First-principles data

Al₂Mo₂Ti [P4/mbm] was studied in SevenNet-l3i5 (machine-learned potential) (remark: doubtful: it relaxed to a cell whose proportions differ from the given one's by over 8%), where its bulk modulus equals 171 GPa.
Nb₅Se₂ [I4/mmm] was studied in GFN1-xTB (tight binding) (remark: doubtful: it relaxed to a cell whose proportions differ from the given one's by over 8%), where its bulk modulus equals 82 GPa.
Within MACE-MPA-0 (machine-learned potential), CuNiRh₆ [C2/m] is found to have a bulk modulus of 242 GPa.
Within PET-OMat-S (machine-learned potential), Y2BiS [Fd-3m] is found to have a bulk modulus of 64 GPa.
Within hybrid DFT (HSE06), potassium hexafluoropalladate(IV) [Fm3̄m] is found to have a bulk modulus of 19 GPa.
Within PET-MAD-S 1.6 (machine-learned potential), Nb2PdTe4 [C2/m] is found to have a bulk modulus of 73 GPa.
Within PET-OMat-S (machine-learned potential), CrIr₆Ru [P4/mmm] (remark: not the ground state) is found to have a bulk modulus of 318 GPa.
Within DFT-PBEsol, Au₇PtSc [Imm2] is found to have a bulk modulus of 171 GPa.